formula	space group	method	Bader volume averaged over Mn sites [Å³]	Bader volume averaged over C sites [Å³]	Bader volume averaged over N sites [Å³]	Bader volume averaged over H sites [Å³]	Bader volume averaged over Se sites [Å³]	Bader volume averaged over Cl sites [Å³]
MnC₁₂N₄H₈Se₂Cl₂	P-1	r2SCAN+rVV10	11.1	10.1	14.4	6.5	23.3	29.7